DFT results

Crystal  Space group  System  Method  Remark  Result
monoclinic gallium sesquioxide  -  P-for-Ga substitution (P_Ga), charge +2, on the Ga site with 4 O at 1.84 to 1.87 Å, atom: O with 1 P at 1.57 Å and 2 Ga at 1.95 to 2.22 Å, 1.6 Å from the defect  DFT (r2SCAN)  -  ground-state q_Bader(O) -1.47 e; O Bader charge variation ΔQ with respect to the perfect lattice -0.17 e
reaction chain-C6* → CCCC* + C2* on Si-terminated IrSi(011) (axes b < a < c)  -  chain-C6: a chain of bare carbon atoms  r²SCAN+rVV10//rev-vdW-DF2  the same calculation in rev-vdW-DF2 missed its lab check  forward activation barrier from the adsorbed reactant 1.71 eV
Heusler LuNi2Sn  Fm-3m  -  RPBE + Boltzmann transport with electron-phonon scattering  the same calculation in r2SCAN missed its lab check  intrinsic (phonon-limited) resistivity ρ at 295 K 44.6 micro-ohm cm; EMFP at 295 K (ρλ product / phonon-limited resistivity) 2.79 nm
amorphous Al2O3 with 7.2 OH per nm²  -  reaction MoCl5 → MoCl4* + Cl* at a full inhibitor layer of 1-octanethiol (bound by OctSH + OH* → C8H17S* + H2O; 4.5 per nm²), less one molecule per cell,, 1.11 nm² cell, gas at 10 Pa  transition-state theory on rev-vdW-DF2//r²SCAN+rVV10  not checked against measurements; a product has no bond to the surface, and might desorb; a surface atom is drawn up, over an unknown barrier; from a constrained structure, not a true saddle; one patch of a glass that a learned potential made; the product can fall back, so it assumes a further step that takes 1 s; the slab has a lower form; with estimated vibrations  log10 of the net rate per site in s⁻¹ at 250 °C, ignoring competing reactions -11.7; log10 of the net rate per site in s⁻¹ at 400 °C, ignoring competing reactions -12.2; log10 of the net rate per site in s⁻¹ at 550 °C, ignoring competing reactions -12.5
gaseous difluoromethane (CH2F2)  -  F atom (bonded to C; one of 2 alike), one molecule in free space  RPBE ΔSCF on r²SCAN+rVV10 geometries  -  EB(F 1s) (E_vac = 0, calibrated to one experimental line) 693.62 eV; chemical shift ΔEb of the fluorine 1s binding energy relative to fluorine bonded to hydrogen in HF vapour -0.69 eV
gaseous ZrOI⁻  -  singlet, anion of: iodooxozirconium  ωB97X-D3(BJ)  -  Zr–O distance 1.748 angstrom; Zr–I distance 2.791 angstrom; I-Zr-O bond angle 114 °
low-density amorphous InGaZnO4 (5.53 g/cm³)  -  In atom (bonded to 5 O; 3.66 Å from the defect) at interstitial H (charge -1; as a hydroxyl; nearest metals In at 2.6 Å, Ga at 2.6 Å, Ga at 3.1 Å, In at 3.3 Å and Ga at 3.4 Å)  HSE06 on r²SCAN geometries  such values missed their lab check, which had only other elements; a learned potential made the glass; metals trap two of the electrons, and in HSE06 such forms are almost never as stable as charge +1  ¹¹⁵In C_Q -214 MHz
wurtzite gallium mononitride  P63mc  K-for-Ga substitution (K_Ga), q = -2  DFT (PBEsol)  -  on-site force constant of K along the softest direction 9.7 eV/Å²; K self-force constant in the principal direction of intermediate stiffness 9.7 eV/Å²; on-site spring constant k_max of potassium in the direction of greatest stiffness 10.0 eV/Å²
[1-210] symmetric tilt grain boundary with boundary plane (10-19) in hcp Ru  -  -  r²SCAN + Landauer transport  this method missed its lab check; may not be converged  RA product 0.715 fΩ m²; mean electron reflectivity 55.1 %; areal Landauer conductance 0.7704 ×10¹⁵ S/m²
wurtzite AlN alloyed with Y at 8.33% of the cation sites  -  (0001) thin film under -3% biaxial strain, one quasirandom Al44Y4N48 supercell  DFT (r2SCAN)  the same calculation in HSE06 missed its lab check  calculated energy gap (counting any defect levels) 4.4 eV
InF3(01-12)  -  reaction In* + 3 F* + 3 Zn(C2H5)2(g) → In vacancy + In(C2H5)3(g) + 3 ZnF(C2H5)(g) at a top In atom (originally bonded to 6 F), 1.17 nm² cell  ωB97M-V//r²SCAN+rVV10  r2SCAN+rVV10 missed its lab check on which materials etch  overall reaction energy per removed atom 3.80 eV
H-transfer step from adsorbed CH2NH2 to the Mo(111) surface, CH2NH2* → CHNH2* + H*  -  -  rev-vdW-DF2  this method missed its lab check  forward activation barrier from the adsorbed reactant 0.63 eV